First-principles data

One impact of a neutral 25 eV Br atom on fluorinated m-HfO2(-111) (18.3 F/nm²) (target at 0 K, bombarded at normal incidence, line of incidence 1.14 Å from F (1.0 Å above the surface) and 1.30 Å from Hf (0.5 Å deep), depth zero at the highest host atom, negative on the vacuum side) was studied in r2SCAN molecular dynamics (remark: one trajectory, not a mean), where its distance from the projectile to the nearest atom at 1.2 fs equals 3.43 Å, its distance from the projectile to the nearest atom at 9.3 fs equals 2.84 Å, its distance from the projectile to the nearest atom at 17.4 fs equals 2.28 Å, its distance from the projectile to the nearest atom at 25.6 fs equals 1.84 Å, its distance from the projectile to the nearest atom at 34.7 fs equals 1.83 Å and its distance from the projectile to the nearest atom at 45.1 fs equals 2.08 Å. One impact of a neutral 25 eV Xe atom on clean Si(100)-p(2×2) asymmetric-dimer surface after addition of 13.5 F/nm² (θ = 0°, aim point 0.1 Å from the topmost Si atom, impact parameters 1.30 Å to F at 0.8 Å above the top and 1.50 Å to F at 0.6 Å above the top, T = 0 K, depth positive below the host's topmost atom and negative above) was studied in r2SCAN molecular dynamics (remark: one trajectory, not a mean), where its distance from the projectile to the nearest atom at 1.3 fs equals 3.61 Å, its distance from the projectile to the nearest atom at 11.6 fs equals 3.04 Å, its distance from the projectile to the nearest atom at 22.4 fs equals 2.50 Å, its distance from the projectile to the nearest atom at 33.8 fs equals 2.20 Å, its distance from the projectile to the nearest atom at 44.3 fs equals 1.96 Å and its distance from the projectile to the nearest atom at 49.6 fs equals 2.02 Å. Within r2SCAN molecular dynamics, one impact of a neutral 25 eV Ne atom on clean W(110) (arriving at 90° to the surface plane, directed at a point 0.1 Å from the highest tungsten atom, line of approach 0.10 Å from top W and 1.48 Å from W 2.1 Å down from the top, target at 0 K, depths beneath the host's outermost atom, negative toward the vacuum) (remark: one trajectory, not a mean) is found to have a distance from the projectile to the nearest atom at 27.3 fs of 2.31 Å, a distance from the projectile to the nearest atom at 32.4 fs of 3.10 Å and a distance from the projectile to the nearest atom at 37.4 fs of 3.88 Å. One impact of a neutral 25 eV Kr atom on CH3-functionalized amorphous SiO2 (4.1 Si-CH3 per nm²) (normal incidence, trajectory passing 0.98 Å from a H atom 1.2 Å above the top and 1.54 Å from a H atom 1.4 Å above the top, slab at 0 K, depth measured down from the host's highest atom, negative above it) was studied in r2SCAN molecular dynamics (remark: one trajectory, not a mean; a learned potential made the glass), where its distance from the projectile to the nearest atom at 50.8 fs equals 2.07 Å, its distance from the projectile to the nearest atom at 64.5 fs equals 2.03 Å, its distance from the projectile to the nearest atom at 174.6 fs equals 3.03 Å, its distance from the projectile to the nearest atom at 349.4 fs equals 3.09 Å, its distance from the projectile to the nearest atom at 489.4 fs equals 2.59 Å and its distance from the projectile to the nearest atom at 668.7 fs equals 3.34 Å.